Simulation summary

[B2GP-PLYP-D3(BJ)//ωB97X-D3(BJ)] gas-phase DEA pathway of PCl2(SH) with PCl2⁻ as the ionic fragment and SH as the neutral fragment (remark: not checked against measurements): reaction threshold energy from thermochemistry at 0 K = 1.03 eV
[PBEsol on r2SCAN+rVV10 geometries] rutile TiO2 with 2 Ti replaced by Y and 1 oxygen vacancy in a supercell of 8 formula units, Imm2 configuration, lowest in energy of those found, (001) film with biaxial strain η = 0%, axes in the ideal rutile setting, b ≥ a (remark: not checked against measurements): average Born effective charge of Ti along the a axis = 5.16 e, average Born effective charge of Ti along the b axis = 5.16 e, mean titanium Born dynamical charge along c = 5.91 e, average Born effective charge of Y along the a axis = 4.06 e, average Born effective charge of Y along the b axis = 4.06 e, mean yttrium Born dynamical charge along c = 4.74 e